## interstitial hydrogen near the interface of an Al2O3 layer on In-terminated InAs(001), 2.1 Å into the InAs from interface 2, the lower cation-terminated (001) face of InAs against Al2O3, bonded to 1 As at charge +1, bonded to 1 In at charge -1
HSE06 results
remark: one site in one model; one charge is only metastable; includes a wider rearrangement of the stack; not converged with the cell's size; a charge may be bound only by the small cell; this method missed its lab check
(+1/0) charge transition level above the VBM of InAs: 1.04 eV
E_c − E(+1/0), InAs: -0.79 eV
+1/0 CTL referenced to the VBM of amorphous Al2O3: 2.86 eV
energy from the +1/0 transition level up to the amorphous Al2O3 CBM: 2.58 eV
(0/-1) charge transition level above the VBM of InAs: 0.35 eV
E_c − E(0/-1), InAs: -0.10 eV

## a-GaZnO (Ga:Zn = 1:1), Zn atom (bonded to 4 O at 1.90 to 2.06 Å), defect-free quenched configuration #8
r2SCAN results
remark: such values missed their lab check; a learned potential made the glass
zinc-67 quadrupolar coupling C_Q: 24.9 MHz
quadrupolar asymmetry parameter η_Q: 0.23

## hafnium zirconate (Pc, no. 7), Al–Ta complex (Al_Zr–Ta_Hf), ordered alloy, lowest-energy configuration for each charge state
HSE06 results
remark: the supercell may bias an open shell's anisotropy; its two charges lie on unlike sites or axes; not checked against measurements
(-1/-2) charge transition level above the VBM at -1.5% hydrostatic volume change: 5.337 eV
(-1/-2) charge transition level above the VBM at +1.5% hydrostatic volume change: 5.090 eV
CTL (-1/-2) referenced to the valence band edge, -2% in-plane biaxial strain on (001): 5.467 eV
(-1/-2) charge transition level above the VBM at -1% strain under uniaxial stress along [100]: 5.252 eV
(-1/-2) charge transition level above the VBM at +1% strain under uniaxial stress along [100]: 5.166 eV

## atomic F on the Ru/Si-terminated CsCl-type RuSi(110) surface, least strongly bound atom of the F adlayer (9.6 nm⁻², 7 per cell), lowest-energy site, other adatoms remaining on the surface
rev-vdW-DF2 results
remark: metastable, as a structure with another adatom moved lies lower
lowest of the three vibrational frequencies of F (host atoms fixed): 178 cm⁻¹
wavenumber ν̃ of the second highest of three localised fluorine vibrations in a static lattice: 239 cm⁻¹
frequency ν of the stiffest of the three localized F modes with the host held fixed: 560 cm⁻¹

## palladium (Fm-3m, no. 225), F trapped at a vacancy, vacancies in thermal equilibrium, F2 partial pressure of 1 bar, neglecting compound formation
RPBE on rescaled r2SCAN geometries results
remark: not checked against measurements; run without spin, though r2SCAN would give the crystal moments
log10 of the fluorine solubility (atoms per host atom) at 100 °C: -4.4
log10 of the fluorine solubility (atoms per host atom) at 400 °C: -3.3
log10 of the fluorine solubility (atoms per host atom) at 800 °C: -2.7

## reaction Co(tmeda)(C2H4)* → Co(tmeda)* + C2H4* on Co(0001), tmeda: tetramethylethylenediamine
r2SCAN+rVV10//rev-vdW-DF2 results
remark: the same calculation in rev-vdW-DF2 missed its lab check; its magnetic state may differ from rev-vdW-DF2's; the top lies below the separated reactants or products
activation energy from the adsorbed reactant: -0.07 eV

## Ge(110) with a monolayer of H (one on each outermost Ge atom), etch step (*Ge)(*GeH)2Ge• + Cl2(g) → (*Ge)(*GeH)2GeCl + Cl(g) (the dangling bond taking Cl from Cl2), in-plane cell area of 1.36 nm²
r2SCAN+rVV10 results
remark: its k-points omit Γ, so the gap may be too wide
E_HOMO − E_vac of the slab before reaction: -4.88 eV
position of the slab's lowest empty level prior to reaction, with the vacuum level set to zero: -4.07 eV

## CH3CH2I* → CH2CH2I* + H* on Rh(111) at a MeCp precoverage of 1.9 nm⁻², A = 1.57 nm²
optB88-vdW//rev-vdW-DF2 results
remark: the same calculation in rev-vdW-DF2 missed its lab check on clean surfaces' barriers; any barrier to entering the layer is left out; only an estimate, as no saddle converged; a reactant or product has no intact minimum; further bonds break past the saddle
transition-state energy relative to the gas-phase reactant: -0.13 eV

## calcium- and zirconium-codoped wurtzite AlN, with 8.33% and 8.33% of cation sites occupied, respectively, ε = -1% (biaxial), (0001) film, Al40Ca4Zr4N48 SQS supercell, collective wurtzite-to-wurtzite inversion via the layered-hexagonal geometry
HSE06 on r2SCAN+rVV10 geometries results
calculated electronic band gap (at the transition state): 2.7 eV

## elemental tantalum (Im-3m, no. 229), under (123)[-1-11] shear, all other stress components relaxed
RPBE results
remark: the same calculation in r2SCAN missed its lab check; in r2SCAN an instability sets in before the peak
theoretical strength in shear τ_th (first local maximum of the Cauchy stress): 6.10 GPa

## elementary step HCOOH* → COOH* + H* on the Ru(0001) surface precovered by 3.1 Me-amd nm⁻², 1.59 nm² cell, Me-amd: N,N'-dimethylacetamidinate
optB88-vdW//rev-vdW-DF2 results
remark: not checked against measurements
reaction energy with each species adsorbed separately: -0.73 eV

## wurtzite AlN (P63mc), Mn on Al's site, charge -1, spin 5/2, about C3v symmetry
PBEsol on HSE06 geometries results
total spin population on the Al atoms: 0.20 electrons
total spin population on the Mn atoms: 4.29 electrons
total spin population on the N atoms: 0.51 electrons

## 4H-carborundum (P6_3mc, no. 186), S–vacancy complex (S_C–V_Si), hk configuration, C(h) and Si(k) sites, total magnetic moment 2 μ_B for q = 0 and 1 μ_B for q = -1
r2SCAN results
remark: the spin is unsure; such values missed their lab check
photoluminescence linewidth at 0 K for recombination of a conduction-band electron with the defect in charge state 0: 0.30 eV
emission bandwidth at 0 K for hole capture by a center of charge -1: 0.35 eV

## reaction SiH3N(CH3)2* → N(CH3)2* + SiH3* on Si-terminated PtSi(011) (axes b < a < c) precovered with 5.1 F per nm², A = 1.58 nm²
RPBE//rev-vdW-DF2 results
remark: the surface itself rearranges; the layer rearranges into a higher form than its reference, and a lower one may exist; it binds differently on the clean surface
difference in gas-referenced transition-state energy between the covered and clean surfaces (covered − clean): 1.39 eV

## diffusion of subsurface H toward the Ti(0001) surface, 1.9 H atoms/nm², from the lowest-energy site at a depth of 2.15–4.3 Å to the lowest-energy site within 2.15 Å below the surface
r2SCAN+rVV10 on rescaled rev-vdW-DF2 geometries results
remark: the same calculation in rev-vdW-DF2 missed its lab check; magnetic, but relaxed without spin
overall activation energy (no ZPE): 0.54 eV

## clean Al(111), surface Al atom (bonded to 8 Al, and to O of the adsorbate; level with the adsorbate-free surface's top heavy atom; one of 2 alike) beside the adsorbed product of the step OMe* → H2C=O* + H* (earlier: OMe is adsorbed alone), θ = 0.91 nm⁻²
r2SCAN ΔSCF on r2SCAN+rVV10 geometries results
remark: its lab check passed, but had no case like this; the product may have lower forms
BE(Al 2p3/2) relative to the Fermi edge with single-line experimental calibration: 73.12 eV
Al 2p3/2 binding energy shift relative to the substrate peak: 0.47 eV
initial-state contribution to the Al 2p3/2 core-level shift relative to the substrate peak: 0.39 eV
final-state (screening) contribution to the Al 2p3/2 binding energy shift from the substrate line: 0.08 eV

## interstitial O at the asymmetric 35.4° grain boundary (1 -4 1)/(-11 -4 5) (Σ27) in fcc Ir, site ranked 16 of 123 from the most stable by a learned potential, 1.06 solute atoms per nm²
PBEsol results
remark: not checked against measurements; the solute changed the boundary's structure
segregation energy E_seg, referenced to the lowest-energy site in bulk Ir (negative means segregation is favorable): -1.74 eV

## Dy2O3 (Ia-3), interstitial K
r2SCAN results
remark: this charge state isn't settled
closest potassium–oxygen distance, charge state 0: 2.43 Å

## the reactant complex of the gas-phase insertion AlH(CH3)2 + GeH2 → Al(GeH3)(CH3)2, singlet
PBE0-D3(BJ)//ωB97X-D3(BJ) results
remark: not checked against measurements
enthalpy minus the summed enthalpies of the isolated reactants, all at 298 K: -133.7 kJ/mol

## Ta2O5 in the amorphous state, one triplet O2 molecule, at one cell's bottleneck, in a ring of 6 Ta and 6 O atoms, centred 1.72 Å from the nearest atom of the undisturbed glass, closest contact O to O 2.51 Å
r2SCAN on r2SCAN+rVV10 geometries results
remark: not checked against measurements; a learned potential made the glass; the search can miss sites where the gas takes an electron or reacts
permeation barrier (highest point on the lowest-barrier path through the glass, relative to the free gas): 1.07 eV
percolation barrier for diffusion through the glass, measured from the deepest site: 0.99 eV

## the reaction Hf(CH3)2* + H* → Hf(CH3)* + CH4* on Si-terminated HfSi(210) (axes b < c < a)
rev-vdW-DF2 results
remark: this method missed its lab check; the saddle is only one stage's, and another may be higher; a lower minimum lies just before the saddle; DFT didn't follow the whole path
transition-state energy relative to the separately adsorbed reactants: 0.97 eV

## monoclinic hafnium(IV) oxide (P2_1/c, no. 14), Si–W complex (Si_Hf–W_Hf), spin-polarized, total moment 2 μB at charge state 0 and 1 μB at charge state -1, not the lowest-energy structure but a metastable one at charge state 0
HSE06 results
remark: may be a broken-symmetry spin state
E(0/1-) - E_VBM: 3.73 eV
E_CBM - E(0/1-): 1.98 eV

## decomposition of chemisorbed or physisorbed CHCCC to surface-bound CCCC and H on Al/Ru-terminated RuAl(110)
harmonic transition-state theory on RPBE//rev-vdW-DF2 results
log10(k_1/s⁻¹), forward step, T = 200 °C: 7.0
log10(k_1/s⁻¹), forward step, T = 300 °C: 8.2
log10(k_1/s⁻¹), forward step, T = 400 °C: 8.9
log₁₀(k_−1/s⁻¹), reverse step, per site with θ = 1 for each reacting adsorbate, T = 300 °C: 7.3

## rutile titanium(IV) oxide, Os substitutional on Ti (Os_Ti), spin state with total moment 3 μB for defect charge +1 and 2 μB for defect charge 0
HSE06 results
remark: depends on the cell's size; such values missed their lab check
lattice relaxation energy in charge state +1, starting from the relaxed structure of charge state 0: 0.94 eV
HR factor, q = +1, starting at the q = 0 geometry: 24
ħΩ (charge +1, +1/0 configuration coordinate): 33 meV
lattice relaxation energy in charge state 0, starting from the relaxed structure of charge state +1: 0.86 eV
HR factor, q = 0, starting at the q = +1 geometry: 22
ħΩ (charge 0, +1/0 configuration coordinate): 31 meV